Computed values

With ωB97M-V//r²SCAN+rVV10, we obtain for ClF3 adsorbed on hydroxylated rutile SnO2(110), with 4.7 terminal OH and 4.7 bridging OH per nm² (coverage 0.78 per nm², intact) (remark: not checked against measurements; depends on the slab's thickness; a bond of the surface opens) an adsorption energy (negative if bound) of -0.56 eV.

Calculations on the reaction AlMe2* → AlMe* + Me* (further dissociation; following AlMe3 → AlMe2* + Me*; the grafted Al is bonded to three Ru of the surface) on bare Ru(0001) (1.01 nm² cell) with RPBE//r²SCAN+rVV10 (remark: not checked against measurements; a ligand had already left the adsorbed group, unlike in the equation; other bonds change too; the starting fragment isn't quite the equation's; the surface rearranged as it relaxed) yield a reaction energy of 1.05 eV.

Calculations on the reaction O-H* + HfCl4 → O-HfCl3* + HCl at a full inhibitor layer of (dimethylamino)trimethylsilane (bound by SiMe3(NMe2) + H* → SiC3H9* + C2H7N; 2.5 per nm²), less one molecule per cell, on a-HfO2 (6.7 OH/nm²) (lateral cell area: 1.19 nm²) with r²SCAN+rVV10 (remark: not checked against measurements; one patch of a glass that a learned potential made; other bonds change too) yield a reaction energy (from the separated reactants to the separated products) of -0.70 eV.

Calculations on W in place of one Mo atom 4.0 Å below the stepped Mo(321) surface with r²SCAN+rVV10 on rescaled rev-vdW-DF2 geometries (remark: the same calculation in rev-vdW-DF2 missed its lab check on pure metals) yield a substitution energy (W taken from solid W, Mo returned to solid Mo) of 0.02 eV.

Calculations on the O_C–v_Si center in 3C-SiC (3C polytype, charge +1, spin 3/2, about C3v symmetry, nucleus: C with 4 Si at 1.88 to 1.89 Å, 2.92 Å from the atom with the most spin, mean of 6 alike) with hybrid DFT (HSE06) (remark: a state with opposed spins is lower; not HSE06's ground state) yield a principal ¹³C hyperfine value (smallest in size) of 4.36 MHz, a principal ¹³C hyperfine value (middle in size) of 4.41 MHz, a principal ¹³C hyperfine value (largest in size) of 9.10 MHz and a core-polarization part of the isotropic ¹³C hyperfine coupling of -1.51 MHz.

Calculations on an O atom (bonded to 2 In and 1 Ga; 3.14 Å from the defect) at an O vacancy (charge 0; the missing O was bonded to 3 In and 1 Zn; nearest metals In at 1.7 Å, In at 2.1 Å, Zn at 2.4 Å, In at 2.7 Å and Zn at 3.1 Å) in amorphous phase of In-Ga-Zn-O with 4:2:3 cation stoichiometry with DFT (r2SCAN) (remark: such values missed their lab check; a learned potential made the glass; it may ionize in a larger cell) yield a quadrupole coupling C_Q of ¹⁷O of 4.32 MHz and a field-gradient asymmetry η of 0.35.

Calculations on an O atom (bonded to 3 In and 1 Zn at 2.02 to 2.34 Å) in amorphous phase of In-Ga-Zn-O with 3:2:1 cation stoichiometry (no defects, quench #1) with LAK on r²SCAN geometries (remark: such values missed their lab check; a learned potential made the glass) yield a quadrupole coupling C_Q of ¹⁷O of 3.17 MHz.

Calculations on the band of the N-C stretch of CH3 bonded to N (mixed with the skeletal bend at Hf bonded to three N and O; N-C stretch of CH2 bonded to C and N; the higher in wavenumber of 2 such; 2 modes per cell) at the reacting site before the step O-H* + O-Hf(NEtMe)3* → (O)2Hf(NEtMe)2* + HNEtMe (earlier: Hf(NEtMe)4 binds at O-H and loses NEtMe as HNEtMe) on amorphous SiO2 with a surface OH density of 4.1 nm⁻² (lateral cell size 1.5 nm²) with rev-vdW-DF2 (remark: one small patch, and a learned potential made the glass) yield a mean length of the stretching bonds of 1.468 Å.

With scalar-relativistic r²SCAN, we obtain for the isolated neutral He–Br diatomic system (pair energy minus the sum of the isolated-atom energies, lowest state found) (remark: not checked against measurements) an interaction energy (0.7 Å apart) of 62.25 eV, an interaction energy (0.8 Å apart) of 38.61 eV, an interaction energy (0.9 Å apart) of 25.16 eV, an interaction energy (1 Å apart) of 17.19 eV, an interaction energy (1.1 Å apart) of 11.94 eV and an interaction energy (1.2 Å apart) of 8.389 eV.

Calculations on gaseous AlEt3(SMe2) with PBE0-D3(BJ) yield a Al-C distance (centre to ligand) of 1.986 Å, a Al-S distance (centre to ligand) of 2.510 Å, an intrinsic atomic orbital charge on the central Al of 0.92 e and a Bader charge on the central Al of 2.30 e.

Calculations on the reaction BuSH → SBu* + H* (by S-H scission; BuSH = butanethiol) on a-InGaZnO4 (6.9 OH/nm²) (lateral cell area: 1.16 nm²) with HSE06-D3(BJ)//r²SCAN+rVV10 (remark: not checked against measurements; one patch of a glass that a learned potential made; the slab has a lower form) yield a reaction energy (from the separated reactants to the adsorbed products) of -1.81 eV.

Calculations on zincblende Zn0.67Mg0.33O with 16.7% Be cation substitution (zero stress, one Zn24Mg16Be8O48 special quasirandom structure (SQS)) with r²SCAN+rVV10 (remark: not checked against measurements) yield an energy relative to the wurtzite phase of 26.5 meV per formula unit.

With HSE06-D3(BJ)//r²SCAN+rVV10, we obtain for the reaction Al(hfac)* + F* + Hhfac(g) → Al(hfac)2* + HF(g) at a top Al atom (originally bonded to 4 F and 2 O) on amorphous AlOF model (surface: rebuilt, cell area: 1.39 nm²) (remark: not checked against measurements; a state may be metastable; one site of one small amorphous model) a reaction energy of the ligand's uptake of 0.66 eV.

Calculations on the reaction Ti-O + H2O → Ti-OH + H-O of one molecule with one Ti-O bond in amorphous SrTiO3 (at one 1.83 Å bond picked as typical, with the attacked Ti bonded to 5 O, and the leaving O to 2 Ti and 2 Sr at angles of 90°, 94° and 129° to the bond) with transition-state theory on r²SCAN+rVV10 (remark: not checked against measurements; a learned potential made the glass; other bonds change too; the search is unsure in glasses with a metal; the attacked bond doesn't fully break; no tunnelling or back reaction) yield a log10 of the rate per bond in s⁻¹ (in equilibrium with the gas at 1 bar, 400 °C) of -1.2 and a log10 of the rate per bond in s⁻¹ (in equilibrium with the gas at 1 bar, 900 °C) of 1.2.

With HISS, we obtain for the point defect Cd_Al in sapphire (Al2O3) (spin magnetic moments of 2 and 1 μB in charge states +1 and 0, respectively) (remark: such barriers missed their lab check, and real ones can be far lower) a classical capture barrier from the configuration-coordinate curves (hole capture at charge 0) of 0.02 eV and a Marcus capture barrier (hole capture at charge 0) of 0.01 eV.

With DFT (r2SCAN), we obtain for an O vacancy in amorphous Ga-Zn oxide (Ga:Zn = 5:1) (mean over samples) (remark: a learned potential made the glass; not checked against measurements) a long-range migration barrier from the deepest site (charge +2) of 1.63 eV.

Calculations on the dissociative (e,2e) ionization of gas-phase SiCl(SH) to SH⁺ and neutral SiCl with ωB97M-V//ωB97X-D3(BJ) (remark: not checked against measurements) yield a thermochemical threshold energy at 0 K of 14.09 eV.

With DFT (r2SCAN), we obtain for the point defect Sb_B in cubic BAs (neutral charge state) (remark: rough, as its electronic state depends on the k-points) a distance from Sb to As (the nearest As) of 2.52 Å and a distance from Sb to As (the 2nd to 4th nearest As) of 2.54 Å.

Calculations on the V_O+H complex in a-GaZnO with Ga:Zn = 1:5 (averaged over sites) with HSE06 (relaxed in HSE06) (remark: a learned potential made the glass; not checked against measurements; the RPA puts such levels lower in energy; some of its traps are shallow in r2SCAN, and may ionise in a larger cell) yield a transition level below conduction band (+1/-1) of -0.54 eV and a transition level below conduction band (+1/-1, after any downhill hop at each charge) of -0.61 eV.

With transition-state theory on r²SCAN+rVV10, we obtain for the etch step *ReBr2 + *Br → ReBr3(g) (the Re is an adatom, and takes Br from the terrace) on Re(0001) with 1.0 Br/nm² on the terrace (lateral cell area of 1.05 nm²) (remark: not checked against measurements; the products lie above the transition state) a log10 of the rate constant of crossing the barrier in s⁻¹ (from an intermediate, 25 °C) of -11.1, a log10 of the rate constant of crossing the barrier in s⁻¹ (from an intermediate, 250 °C) of -0.9 and a log10 of the rate constant of crossing the barrier in s⁻¹ (from an intermediate, 600 °C) of 4.5.

With rev-vdW-DF2//r²SCAN+rVV10, we obtain for dichlorobis(cyclopentadienyl)hafnium adsorbed on β-Si3N4(0001) surface terminated with 6.0 OH nm⁻² and 6.0 NH nm⁻² (lateral cell area: 1.50 nm²) (remark: not checked against measurements; the slab has a lower form) a molecular adsorption energy (negative if bound) of -0.65 eV.

Calculations on the reaction Ge-H* + AlMe2(OiPr) → Ge-AlMe(OiPr)* + CH4 (ligand exchange on a hydrogen-ended surface) on Ge(100)-2×1 with both atoms of every dimer capped by a single H (1.28 nm² slab cell) with rev-vdW-DF2//r²SCAN+rVV10 (remark: not checked against measurements) yield an adsorption energy before reaction (negative if bound) of -0.54 eV, a reaction energy (from the separated reactants to the separated products) of -1.03 eV, a reaction energy (from the separated reactants to the adsorbed products, before desorption) of -1.20 eV and a desorption energy of the gaseous product of 0.16 eV.

Calculations on Ta in place of Hf paired with N in place of O at the 180° domain wall on (010) in polar orthorhombic (Pca21) HfO2 (with the tetragonal pattern reversed and the polar layers in register, which is locally Pbca, charge 0, defect at (0, 0, 0) and (0.25, -0.25, -0.25) of the non-polar parent's cell, 3-fold O site, one defect per 53 Å² of wall, wall moving with oxygen crossing the cation plane) with r²SCAN on r²SCAN+rVV10 geometries (remark: not checked against measurements) yield a barrier for the wall to step through the defect (easier direction) of 0.902 eV, a barrier for the wall to step through the defect (harder direction) of 1.276 eV, a highest overall climb for the wall to pass the defect (easier direction) of 0.902 eV, a highest overall climb for the wall to pass the defect (harder direction) of 1.316 eV and a barrier for the same area of wall without the defect of 0.856 eV.

Calculations on the point defect Ga_Nb in ζ-Nb2O5 with hybrid DFT (HSE06) yield a distance from the Ga atom to its nearest neighbour, O (charge 0) of 1.85 Å, a displacement of the Ga atom from the lattice site (charge 0) of 0.22 Å, a distance from the Ga atom to its nearest neighbour, O (charge -1) of 1.94 Å, a displacement of the Ga atom from the lattice site (charge -1) of 0.20 Å, a distance from the Ga atom to its nearest neighbour, O (charge -2) of 1.90 Å and a displacement of the Ga atom from the lattice site (charge -2) of 0.13 Å.